Simulation summary

Within r2SCAN, iridium-193 Mössbauer spectra of MnIr2Ga4 intermetallic (R-3m, #166) is found to have an Ir quadrupole splitting of 0.55 mm/s, a main component Vzz of the EFG tensor at Ir of 3.54 ×10²¹ V/m² and an Ir quadrupolar asymmetry parameter ηQ of 0.00.
Within HSE06 + spin-orbit coupling, mobile electrons in Ca3P2O8 (R-3m, #166) is found to have a (S²σ/τ)_max at T = 300 K subject to abs(S) ≥ 100 μV/K of 9.9 ×10¹⁰ W/(m K² s).
Within r2SCAN + spin-orbit coupling, the manganese zirconium telluride Mn2ZrTe4 (C2/m, #12) is found to have a μ_orb of Mn (spins ∥ [0.09 0 1]) of 0.040 μ_B and an orbital magnetic moment of manganese with spins along the b axis of 0.032 μ_B.
Within r2SCAN, CaCuZn intermetallic (Pmma, #51) is found to have a fraction of daylight transmitted by a 10-nm-thick film of 42 %.